Simulation summary

[r²SCAN+rVV10//rev-vdW-DF2] CH3CH2OH adsorbed on the (111) face of rhodium with an existing adlayer of 1.9 EtCp/nm², 1.57 nm² cell (remark: the same calculation in rev-vdW-DF2 missed its lab check on clean surfaces; the slab's lower magnetic state isn't used; the clean surface's cell may differ in width; it binds differently on the clean surface): weakening of adsorption relative to the clean surface (positive if weaker) = 0.32 eV
[rev-vdW-DF2] SiH2I2 on Me-amd-precovered Co/Si-terminated CoSi(100) (3.2 Me-amd/nm²), 1.56 nm² cell, Me-amd: N,N'-dimethylacetamidinate (remark: this method missed its lab check on clean surfaces; it may split as it lands; an adsorbate has partly split; an adsorbed state may be short-lived; the layer has a lower arrangement that the search missed; the clean surface's cell may differ in width; it binds differently on the clean surface): weakening of adsorption relative to the clean surface (positive if weaker) = 1.92 eV
[r²SCAN+rVV10//rev-vdW-DF2] Si2H6* on C6H6-precovered Si-terminated t-MoSi2(112) (1.8 C6H6 per nm²), 1.65 nm² cell (remark: the same calculation in rev-vdW-DF2 missed its lab check on clean surfaces; the clean surface's cell may differ in width): weakening of adsorption relative to the clean surface (positive if weaker) = -0.11 eV
[r²SCAN+rVV10//rev-vdW-DF2] SiH2I2 adsorbate on Si-terminated Mo3Si(110) bearing 5.9 I atoms nm⁻², 1.35 nm² cell (remark: the same calculation in rev-vdW-DF2 missed its lab check on clean surfaces; an adsorbed state may be short-lived; it may split as it lands; it binds differently on the clean surface): weakening of adsorption relative to the clean surface (positive if weaker) = 1.53 eV
[rev-vdW-DF2] Ru(Me-amd)2(CO)2 adsorbed on Ru(10-15) precovered with 5.9 O per nm², 1.69 nm² cell, Me-amd: N,N'-dimethylacetamidinate (remark: this method missed its lab check on clean surfaces; the layer rearranges into a higher form than its reference, and a lower one may exist; an adsorbed state may be short-lived; the search may have missed a lower arrangement of the layer; it binds differently on the clean surface): weakening of adsorption relative to the clean surface (positive if weaker) = 1.79 eV
[r²SCAN+rVV10//rev-vdW-DF2] AlCl3 adsorbed on the Al/Ni-terminated (110) surface of NiAl precovered with 1.2 iPr-amd per nm², 1.64 nm² cell, iPr-amd: N,N'-diisopropylacetamidinate (remark: the same calculation in rev-vdW-DF2 missed its lab check on clean surfaces; the clean surface's cell may differ in width): weakening of adsorption relative to the clean surface (positive if weaker) = -0.07 eV
[rev-vdW-DF2] NbCl5* on Si-terminated NbSi2(10-12) precovered by CH3* at 6.5 nm⁻², 1.53 nm² cell (remark: this method missed its lab check on clean surfaces; the surface itself rearranges; includes a transfer of charge that depends on the cell, and is probably overstated; it may split as it lands; may include a further rebuilding of the surface; the clean surface was searched harder than the layer; it binds differently on the clean surface): weakening of adsorption relative to the clean surface (positive if weaker) = 1.63 eV
[RPBE//rev-vdW-DF2] Ir(hfac)(CO)2 adsorbed on Ir(211) precovered with 7.7 CO per nm², 1.82 nm² cell, hfac: hexafluoroacetylacetonate (remark: the same calculation in rev-vdW-DF2 missed its lab check on clean surfaces; it may split as it lands; an adsorbed state may be short-lived): weakening of adsorption relative to the clean surface (positive if weaker) = 4.45 eV
[r²SCAN+rVV10//rev-vdW-DF2] Mo(C6H6)(CO)3 adsorbed on the Mo(110) surface precovered with 11.4 × 10^14 H atoms/cm², 1.75 nm² cell (remark: the same calculation in rev-vdW-DF2 missed its lab check on clean surfaces; it may split as it lands): weakening of adsorption relative to the clean surface (positive if weaker) = 0.77 eV
[optB88-vdW//rev-vdW-DF2] Al(CH3)3 adsorbed on Al-terminated RuAl(100) precovered with 1.9 dmbd per nm², 1.61 nm² cell, dmbd: 2,3-dimethylbutadiene (remark: the same calculation in rev-vdW-DF2 missed its lab check on clean surfaces; the clean surface's cell may differ in width): weakening of adsorption relative to the clean surface (positive if weaker) = 0.28 eV
[rev-vdW-DF2] SiH3 adsorbed on Si-terminated CoSi2(111) precovered with 2.7 Me-amd per nm², 1.49 nm² cell, Me-amd: N,N'-dimethylacetamidinate (remark: this method missed its lab check on clean surfaces; the layer has a lower arrangement that the search missed; the clean surface's cell may differ in width): weakening of adsorption relative to the clean surface (positive if weaker) = -0.21 eV
[r²SCAN+rVV10//rev-vdW-DF2] SiH3N(CH3)2 adsorbed on Si-terminated PtSi(011) (axes b < a < c) precovered with 6.3 Cl per nm², 1.58 nm² cell (remark: the same calculation in rev-vdW-DF2 missed its lab check on clean surfaces; it binds differently on the clean surface): weakening of adsorption relative to the clean surface (positive if weaker) = 1.25 eV
[RPBE//rev-vdW-DF2] Si3H8 on Si-terminated C54 TiSi2(111) with preadsorbed CH3 (10.3 nm⁻²), 1.36 nm² cell (remark: the same calculation in rev-vdW-DF2 missed its lab check on clean surfaces; the surface itself rearranges; it may split as it lands; an adsorbed state may be short-lived; the layer has a lower arrangement that the search missed; may include a further rebuilding of the surface; it binds differently on the clean surface): weakening of adsorption relative to the clean surface (positive if weaker) = -0.18 eV
[rev-vdW-DF2] Ta(CH3)3Cl2* on Al-terminated Al3Ta(110) precovered by CH3CH(CH2)CH3* at 3.6 nm⁻², 1.4 nm² cell (remark: this method missed its lab check on clean surfaces; it binds differently on the clean surface): weakening of adsorption relative to the clean surface (positive if weaker) = 0.12 eV
[optB88-vdW//rev-vdW-DF2] Ti(CH3NCH2)(N(CH3)2) adsorbed on Al-terminated Al3Ti(110) precovered with 8.6 C per nm², 1.4 nm² cell (remark: the same calculation in rev-vdW-DF2 missed its lab check on clean surfaces; the surface itself rearranges; the layer rearranges into a higher form than its reference, and a lower one may exist; the program warned about an electronic state; the layer has a lower arrangement that the search missed; may include a further rebuilding of the surface): weakening of adsorption relative to the clean surface (positive if weaker) = -1.20 eV
[r²SCAN+rVV10//rev-vdW-DF2] Ni(CH2CHCH2)Cp adsorbed on Ni/Si-terminated NiSi(111) precovered with 2.6 N(CH3)2 per nm², 1.16 nm² cell (remark: the same calculation in rev-vdW-DF2 missed its lab check on clean surfaces; it binds differently on the clean surface): weakening of adsorption relative to the clean surface (positive if weaker) = 0.70 eV
[optB88-vdW//rev-vdW-DF2] AlH(CH3)2 adsorbed on Al/Sc-terminated Al3Sc(111) precovered with 8.6 Br per nm², 1.16 nm² cell (remark: the same calculation in rev-vdW-DF2 missed its lab check on clean surfaces; an adsorbed state may be short-lived; it binds differently on the clean surface): weakening of adsorption relative to the clean surface (positive if weaker) = 0.72 eV
[RPBE//rev-vdW-DF2] IrCl3 adsorbed on Si-terminated IrSi(011) (axes b < a < c) precovered with 7.6 CH3 per nm², 1.57 nm² cell (remark: the same calculation in rev-vdW-DF2 missed its lab check on clean surfaces; the layer rearranges into a higher form than its reference, and a lower one may exist; it may split as it lands; a bond is so stretched that an adsorbate may be little more than its pieces; an adsorbed state may be short-lived): weakening of adsorption relative to the clean surface (positive if weaker) = 3.45 eV
[RPBE//rev-vdW-DF2] Cu(acac)2 adsorbed on Al-terminated θ-CuAl2(001) precovered with 1.6 acac per nm², 1.83 nm² cell, acac: acetylacetonate (remark: the same calculation in rev-vdW-DF2 missed its lab check on clean surfaces; the surface itself rearranges; the layer rearranges into a higher form than its reference, and a lower one may exist; an adsorbed state may be short-lived; it may split as it lands; the clean surface was searched harder than the layer): weakening of adsorption relative to the clean surface (positive if weaker) = 1.50 eV